Calculated properties

SevenNet-l3i5 (machine-learned potential) run on Rh2CoPb in I4/mmm finished: C44 = 58.98 GPa, VRH Poisson's ratio = 0.380, longitudinal acoustic velocity (polycrystalline average) = 4.147 km s⁻¹, polycrystalline shear wave velocity = 1.828 km s⁻¹, Θ_D (elastic) = 245.3 K
MACE-MPA-0 (machine-learned potential) run on BaFe2Si in P63/mmc finished: C44 = 18.00 GPa, VRH Poisson's ratio = 0.294
SevenNet-0 (machine-learned potential) run on La2Ru4GeSb3 in P-4m2 finished: C44 = 28.38 GPa, VRH Poisson's ratio = 0.403, longitudinal acoustic velocity (polycrystalline average) = 4.272 km s⁻¹, polycrystalline shear wave velocity = 1.725 km s⁻¹, Θ_D (elastic) = 209.9 K
PET-MAD-S 1.6 (machine-learned potential) run on AuLi8 in I4/mmm finished: C44 = 17.63 GPa, VRH Poisson's ratio = 0.258, longitudinal acoustic velocity (polycrystalline average) = 3.818 km s⁻¹, polycrystalline shear wave velocity = 2.181 km s⁻¹, Θ_D (elastic) = 275.4 K
SevenNet-0 (machine-learned potential) run on CaPdGa2Ge in I4mm finished: C44 = 7.85 GPa, VRH Poisson's ratio = 0.447, longitudinal acoustic velocity (polycrystalline average) = 3.488 km s⁻¹, polycrystalline shear wave velocity = 1.079 km s⁻¹, Θ_D (elastic) = 135.2 K
MACE-MPA-0 (machine-learned potential) run on ZrGeO4 (zirconium orthogermanate) in R-3m finished: C44 = 167.0 GPa, VRH Poisson's ratio = 0.349, longitudinal acoustic velocity (polycrystalline average) = 7.113 km s⁻¹, polycrystalline shear wave velocity = 3.429 km s⁻¹, Θ_D (elastic) = 525.6 K
DFT-PBEsol run on Nb3Cr2Mo4 in P-3m1 finished: C44 = 114.5 GPa, VRH Poisson's ratio = 0.323, longitudinal acoustic velocity (polycrystalline average) = 6.246 km s⁻¹, polycrystalline shear wave velocity = 3.192 km s⁻¹, Θ_D (elastic) = 430.9 K
DFT-PBEsol run on InAlPSb in P3m1, on the lattice of InGaPSb finished: C44 = 22.31 GPa, VRH Poisson's ratio = 0.300, longitudinal acoustic velocity (polycrystalline average) = 4.691 km s⁻¹, polycrystalline shear wave velocity = 2.509 km s⁻¹, Θ_D (elastic) = 278.4 K
PET-OMat-S (machine-learned potential) run on Pt3Pd5 in I-4m2 finished: C44 = 71.78 GPa, VRH Poisson's ratio = 0.393, longitudinal acoustic velocity (polycrystalline average) = 4.087 km s⁻¹, polycrystalline shear wave velocity = 1.717 km s⁻¹, Θ_D (elastic) = 232.6 K
PET-OMat-S (machine-learned potential) run on CoPt3 in P4/mmm finished: C44 = 85.91 GPa, VRH Poisson's ratio = 0.327, longitudinal acoustic velocity (polycrystalline average) = 4.091 km s⁻¹, polycrystalline shear wave velocity = 2.074 km s⁻¹, Θ_D (elastic) = 283.6 K
SG4 run on Ni3Si in Pm-3m finished: C44 = 149.7 GPa, VRH Poisson's ratio = 0.287, longitudinal acoustic velocity (polycrystalline average) = 6.980 km s⁻¹, polycrystalline shear wave velocity = 3.818 km s⁻¹, Θ_D (elastic) = 581.0 K
SevenNet-l3i5 (machine-learned potential) run on Rb2Sn2SbBi in P3m1 finished: C44 = 5.56 GPa, VRH Poisson's ratio = 0.292, longitudinal acoustic velocity (polycrystalline average) = 1.983 km s⁻¹, polycrystalline shear wave velocity = 1.074 km s⁻¹, Θ_D (elastic) = 102.6 K
PET-OMAD-S (machine-learned potential) run on CuGeSe2 in R-3m finished: C44 = 33.25 GPa, VRH Poisson's ratio = 0.342, longitudinal acoustic velocity (polycrystalline average) = 4.205 km s⁻¹, polycrystalline shear wave velocity = 2.060 km s⁻¹, Θ_D (elastic) = 261.0 K
MACE-MPA-0 (machine-learned potential) run on infinite-layer nickelate GdNiO2 finished: C44 = 49.33 GPa, VRH Poisson's ratio = 0.283, longitudinal acoustic velocity (polycrystalline average) = 5.657 km s⁻¹, polycrystalline shear wave velocity = 3.112 km s⁻¹, Θ_D (elastic) = 447.7 K
MACE-MPA-0 (machine-learned potential) run on K5PtCuO2 in P4/mmm, on the lattice of K5PtAuO2 finished: C44 = 8.14 GPa, VRH Poisson's ratio = 0.264, longitudinal acoustic velocity (polycrystalline average) = 3.433 km s⁻¹, polycrystalline shear wave velocity = 1.945 km s⁻¹, Θ_D (elastic) = 207.3 K
PET-MAD-S 1.6 (machine-learned potential) run on Ca2Pt2Pd2P3 in I-4m2 finished: C44 = 30.04 GPa, VRH Poisson's ratio = 0.347, longitudinal acoustic velocity (polycrystalline average) = 4.602 km s⁻¹, polycrystalline shear wave velocity = 2.228 km s⁻¹, Θ_D (elastic) = 285.0 K
PET-OMat-S (machine-learned potential) run on CoNi2Zn in P4/mmm finished: C44 = 89.68 GPa, VRH Poisson's ratio = 0.350
SevenNet-0 (machine-learned potential) run on Sr2Pd4ZnSi3 in P-4m2 finished: C44 = 24.81 GPa, VRH Poisson's ratio = 0.396, longitudinal acoustic velocity (polycrystalline average) = 4.308 km s⁻¹, polycrystalline shear wave velocity = 1.791 km s⁻¹, Θ_D (elastic) = 225.8 K
MACE-MPA-0 (machine-learned potential) run on V5Mo in P-3m1 finished: C44 = 62.90 GPa, VRH Poisson's ratio = 0.414, longitudinal acoustic velocity (polycrystalline average) = 5.920 km s⁻¹, polycrystalline shear wave velocity = 2.267 km s⁻¹, Θ_D (elastic) = 319.7 K
PET-OMAD-S (machine-learned potential) run on LaTa2Ge2 in I4/mmm finished: C44 = 86.48 GPa, VRH Poisson's ratio = 0.312
PET-OMAD-S (machine-learned potential) run on Pd2AuTe6 in P-31m finished: C44 = 42.08 GPa, VRH Poisson's ratio = 0.321, longitudinal acoustic velocity (polycrystalline average) = 3.557 km s⁻¹, polycrystalline shear wave velocity = 1.827 km s⁻¹, Θ_D (elastic) = 210.4 K
DFT-PBEsol run on Pd3Hf in Pm-3m finished: C44 = 114.3 GPa, VRH Poisson's ratio = 0.296, longitudinal acoustic velocity (polycrystalline average) = 5.014 km s⁻¹, polycrystalline shear wave velocity = 2.701 km s⁻¹, Θ_D (elastic) = 360.8 K
SevenNet-0 (machine-learned potential) run on TaW4Mo4 in I4/mmm finished: C44 = 22.30 GPa, VRH Poisson's ratio = 0.444, longitudinal acoustic velocity (polycrystalline average) = 4.498 km s⁻¹, polycrystalline shear wave velocity = 1.423 km s⁻¹, Θ_D (elastic) = 190.2 K
PET-MAD-S 1.6 (machine-learned potential) run on ZrAgGe2 in P4/nmm finished: C44 = 52.28 GPa, VRH Poisson's ratio = 0.290, longitudinal acoustic velocity (polycrystalline average) = 4.895 km s⁻¹, polycrystalline shear wave velocity = 2.660 km s⁻¹, Θ_D (elastic) = 336.6 K
SevenNet-0 (machine-learned potential) run on WVSi4C6 in P3m1 finished: C44 = 58.41 GPa, VRH Poisson's ratio = 0.348, longitudinal acoustic velocity (polycrystalline average) = 7.582 km s⁻¹, polycrystalline shear wave velocity = 3.662 km s⁻¹, Θ_D (elastic) = 552.2 K
optB88-vdW run on Pd2TeSe6 in P-31m finished: C44 = 24.73 GPa, VRH Poisson's ratio = 0.326, longitudinal acoustic velocity (polycrystalline average) = 3.651 km s⁻¹, polycrystalline shear wave velocity = 1.856 km s⁻¹, Θ_D (elastic) = 218.4 K
PET-MAD-S 1.6 (machine-learned potential) run on LaAg2Ga2 in I4/mmm finished: C44 = 43.05 GPa, VRH Poisson's ratio = 0.335, longitudinal acoustic velocity (polycrystalline average) = 3.939 km s⁻¹, polycrystalline shear wave velocity = 1.964 km s⁻¹, Θ_D (elastic) = 238.9 K
PET-OMAD-S (machine-learned potential) run on MgHgGe2P4 in I-4 finished: C44 = 41.60 GPa, VRH Poisson's ratio = 0.304, longitudinal acoustic velocity (polycrystalline average) = 4.915 km s⁻¹, polycrystalline shear wave velocity = 2.607 km s⁻¹, Θ_D (elastic) = 309.8 K
MACE-MPA-0 (machine-learned potential) run on In5GaS8 in I-4 finished: C44 = 13.34 GPa, VRH Poisson's ratio = 0.338, longitudinal acoustic velocity (polycrystalline average) = 3.771 km s⁻¹, polycrystalline shear wave velocity = 1.866 km s⁻¹, Θ_D (elastic) = 214.1 K
PET-OMat-S (machine-learned potential) run on NbNi2Si3 in R3m finished: C44 = 63.78 GPa, VRH Poisson's ratio = 0.318, longitudinal acoustic velocity (polycrystalline average) = 6.548 km s⁻¹, polycrystalline shear wave velocity = 3.384 km s⁻¹, Θ_D (elastic) = 464.1 K
PET-OMat-S (machine-learned potential) run on K4CuP2 in R-3m finished: C44 = 5.91 GPa, VRH Poisson's ratio = 0.289, longitudinal acoustic velocity (polycrystalline average) = 3.796 km s⁻¹, polycrystalline shear wave velocity = 2.067 km s⁻¹, Θ_D (elastic) = 211.9 K
HSE12 run on CsRb3Gd4Se8 in R-3m finished: C44 = 21.91 GPa, max. atomic spin moment m_s = 7.044 Bohr magnetons, VRH Poisson's ratio = 0.245, longitudinal acoustic velocity (polycrystalline average) = 3.549 km s⁻¹, polycrystalline shear wave velocity = 2.063 km s⁻¹, Θ_D (elastic) = 214.7 K